Calculated properties

Ta2WRu4Co [C2/m] was studied in r2SCAN, where its average distance from the Ta site to its 12 nearest neighbors equals 2.739 Å.
BeGePSb [Cc] was studied in LDA, where its calculated E_gap equals 0.23 eV.
HfZr2Pt4Ge4 [Immm] was studied in PBEsol, where its density of states N(E) averaged over approximately E_F ± 0.4 eV equals 0.356 states/eV per atom, its Voigt–Reuss–Hill shear modulus equals 71.00 GPa, its Young's modulus (Voigt–Reuss–Hill average) equals 188.8 GPa, its Poisson's ratio (Voigt–Reuss–Hill average) equals 0.330, its polycrystalline P-wave velocity equals 4.672 km s⁻¹ and its aggregate shear-wave velocity V_S equals 2.354 km s⁻¹.
trigonal ordered Sn0.5Ge0.4375Si0.0625 [P3m1] (under biaxial strain of +0.5% in the (11-20) plane) was studied in PBEsol, where its volume equals 28.6 Å³ per atom.
Within rVV10, monoclinic C12H9NOS2 [P21/c] (remark: doubtful: the cell isn't fully relaxed; without LO-TO splitting) is found to have a highest phonon wavenumber at q = 0 (without LO–TO splitting) of 3185 cm⁻¹.
rhombohedral ScAl2BN4 [R3m] was studied in PBEsol, where its harmonic average of the effective mass of holes over crystal directions equals 0.744 m0.
Within r2SCAN+D3(BJ), monoclinic ordered Bi2S1.5Te1.5 [Cm] is found to have a harmonic average of the effective mass of holes over crystal directions of 1.618 m0.
hexagonal WRu5 [P-62m] was studied in MACE-MPA-0 (machine-learned potential), where its lowest zone-center optical phonon frequency (negative if imaginary) equals 108.8 cm⁻¹.